- BiSbTe3 [P2/m], Sr on Sb's site, an ordered alloy: r2SCAN+rVV10 net atomic charge of Sr from Bader analysis, defect charge state -1 1.42 e